Calculated properties

We ran HISS on a 2Ga+1Al-backed N dangling-bond trap near SiO₂ on polar-face Al₀.₂₅Ga₀.₇₅N (0.8 Å into the Al0.25Ga0.75N from interface 2, the N face, (000-1), of Al0.25Ga0.75N against SiO2, total charge 0, reaction: N-H + H′2 → N-H′ + HH′) (remark: one path at one site in one model; not checked against measurements) and found that its forward barrier is 2.38 eV, its reverse barrier is 2.38 eV and its reaction energy (final less initial state) is 0.00 eV.
We ran HISS on the P self-interstitial in zinc-blende indium phosphide (net spin 0 μB at charge +3 and 1 μB at charge +2) (remark: one charge is never the lowest (negative U); such values missed their lab check) and found that its relaxation energy (charge +3, from the geometry of charge +2) is 0.65 eV and its relaxation energy (charge +2, from the geometry of charge +3) is 0.91 eV.
We ran r2SCAN-D4/SMD//B3LYP-D4 on the aqueous cleavage of the Ge-O bond of Ge(GeH3)2(OH)-OGeH3 (a cluster model of germanium's native oxide) by F⁻ (3 further explicit waters, etchant at 1 mol/L, associative path) (remark: this method missed its lab check; the change with temperature is unreliable) and found that its log10 of the Eyring rate per bond in s⁻¹ (80 °C, 1 mol/L of etchant) is 1.4.
We ran DD-r2SCAN on an O vacancy neighboring an O vacancy in HfZrO₄ (HZO) (Pc) (on the O site with 2 Hf + 1 Zr neighbours at a mean 2.11 Å and the O site with 2 Hf + 2 Zr neighbours at a mean 2.19 Å, net spin 0 μB at charge -2 and 1 μB at charge -3) (remark: one charge is never the lowest (negative U); the host also self-traps holes; such values missed their lab check) and found that its vertical emission energy if radiative (hole capture at charge -3) is 4.83 eV.
We ran r2SCAN meta-GGA on an O atom (bonded to 3 In and 1 Zn; 3.09 Å from the defect) at an O vacancy holding two H (charge 0; as two H on metals; the missing O was bonded to 2 In and 2 Zn; nearest metals In at 2.2 Å, In at 2.2 Å, Zn at 2.4 Å, Zn at 3.1 Å and Zn at 3.1 Å) in amorphous mixed oxide of indium, gallium and zinc in the atomic proportions 2:1:3 (remark: such values missed their lab check; a learned potential made the glass) and found that its quadrupole coupling C_Q of ¹⁷O is 4.26 MHz and its field-gradient asymmetry η is 0.34.
We ran r2SCAN meta-GGA on interstitial He in NiAl (nickel monoaluminide) (Pm3̄m) (under 1 bar of He, if no compound forms) (remark: not checked against measurements) and found that its log10 of the solubility in He atoms per host atom (100 °C) is -73.7, its log10 of the solubility in He atoms per host atom (400 °C) is -43.2 and its log10 of the solubility in He atoms per host atom (800 °C) is -29.1.
We ran r2SCAN+rVV10 on the band of the bend of OH bonded to Si (mixed with the C-C stretch of CH3 bonded to C; the lower in wavenumber of 2 such; 2 modes per cell) at the reacting site after the step O-SiMe3* + SiH2(NEt2)2 → O-SiH2(NEt2)* + SiMe3(NEt2) (earlier: SiMe3(NMe2) binds at O-H and loses NMe2 as HNMe2) on α-cristobalite SiO₂(101) slab bearing 4.9 single silanols (≡Si-OH) per square nanometer of surface (1.6 nm² cell) (remark: not checked against measurements; the product may have lower forms) and found that its infrared intensity (per cell, field normal to the surface) is 50 km/mol.
When a near-interface V_Ga at HfO₂/GaN(0001) (3.5 Å into the GaN from interface 1, the Ga face, (0001), of GaN against HfO2, at a site bonded to 4 N) is calculated with HISS (remark: one site in one model; a metastable level in HSE06; includes a wider rearrangement of the stack; a broken-symmetry spin state; the same calculation in HSE06 missed its lab check), the transition level above valence band of GaN (+1/0) is 1.77 eV.
When an F atom (in C2H6FSi; bonded to Si, and to Mo of the surface) of reacted SiMe3F (split into C2H6FSi (on Mo) and CH3 (on Mo)) on bare Mo(110) surface (coverage 0.89 per nm²) is calculated with r2SCAN+rVV10 (remark: other products may be lower), the bond length F-Si is 1.70 Å, the bond length F-Mo (to the surface) is 2.32 Å and the height above the adsorbate-free surface's top heavy atom is 2.3 Å.
When CH₃CH₂OH(ads) → CH₂CH₂OH(ads) + H(ads) on Ir(111) at a CH₂CHCH₂ precoverage of 2.9 nm⁻² (1.03 nm² cell) is calculated with rev-vdW-DF2 (remark: not checked against measurements), the reaction energy (each species adsorbed separately) is -0.10 eV.
We ran harmonic transition-state theory on RPBE//rev-vdW-DF2 on the reaction Hf(CH3O)(MeCp)2(CH3)* → Hf(CH3O)(MeCp)2(CH2)* + H* on Si-terminated HfSi(210) (axes b < c < a) and found that its log10 of the backward rate constant in s⁻¹ (300 °C, per site at unit coverages) is -1.0 and its log10 of the reaction probability per collision from the gas (300 °C) is -23.9.
We ran r2SCAN meta-GGA on an ordered alloy formed by replacing 1 out of every 16 W atoms with Ca in W (tungsten) (Im3̄m) (neutral W15Ca cell of symmetry Pm-3m, in tension along [100], other stresses relaxed) and found that its strain energy (at 1% tensile strain) is 1.8 meV/atom, its strain energy (at 2.5% tensile strain) is 11.0 meV/atom, its strain energy (at 5% tensile strain) is 41.4 meV/atom, its strain energy (at 7.5% tensile strain) is 87.0 meV/atom, its strain energy (at 10% tensile strain) is 142.9 meV/atom and its strain energy (at 12.5% tensile strain) is 204.7 meV/atom.
We ran r2SCAN on r2SCAN+rVV10 geometries on a C atom (in C2H5; bonded to 3 H and C) of reacted ZnEt2 (split into C2H5Zn (on Ge) and C2H5 (on Si)) on buckled-dimer Si₀.₅Ge₀.₅(100)p(2×2) surface without adsorbates (coverage 0.82 per nm²) (remark: one random arrangement of the alloy; other products may be lower) and found that its Bader charge of C (ground state) is -0.01 e, its Bader charge of C (with the core hole, counting its charge) is -1.12 e and its adsorbate's gain of Bader electrons with the core hole (which overstates the charge transfer) is 0.14.
We ran LAK ΔSCF on r2SCAN geometries on the metal atom (of those within 4 Å) whose 1s level changes most at an O vacancy (charge +2) in amorphous In-Ga-Zn oxide (In:Ga:Zn = 1:4:1) (remark: not checked against measurements; a learned potential made the glass; without the cell's charged background, about 0.2 eV higher per unit of positive charge; some sites include a lasting rearrangement of the glass) and found that its core-level In 3d binding-energy shift (relative to its element's mean in the defect-free film, mean over 5 sites where that is In) is 0.28 eV, its core-level In 3d binding-energy shift (relative to its element's mean in the defect-free film, lowest of 5 sites where that is In) is -0.12 eV and its core-level In 3d binding-energy shift (relative to its element's mean in the defect-free film, highest of 5 sites where that is In) is 0.72 eV.
We ran a mean-field microkinetic model on optB88-vdW//rev-vdW-DF2 (worse than guessing on published processes) on MoSi₂ deposited by thermal ALD (MoOCl₄ pulse, then Si₂H₆ pulse) on Mo/Si-terminated tetragonal MoSi₂(110) (doses: 10 Pa for 2 s then 100 Pa for 10 s, with 5 s purges) (remark: this model missed its lab check; some by-products' volatility is assumed; no growth of MoSi2, with solid SiO2 favoured; that may be false, as this functional puts deposition too far uphill) and found that its net Mo growth per cycle (100 °C) is 0.00 atoms/nm², its net Si growth per cycle (100 °C) is 0.00 atoms/nm², its net Mo growth per cycle (200 °C) is 0.00 atoms/nm², its net Si growth per cycle (200 °C) is 0.00 atoms/nm², its net Mo growth per cycle (300 °C) is 0.00 atoms/nm² and its net Si growth per cycle (300 °C) is 0.00 atoms/nm².
When Sc:Hf₀.₂₅Zr₀.₇₅O₂ in the antipolar Pbca phase, 6.25 cation% Sc, with compensating V_O on 1.56% of O sites (stress-free, one quasi-random Zr23Hf7Sc2O63 cell) is calculated with DFT-LDA (remark: not checked against measurements), the shortest edge of the pseudocubic cell is 4.978 Å, the middle edge of the pseudocubic cell is 5.035 Å and the longest edge of the pseudocubic cell is 5.193 Å.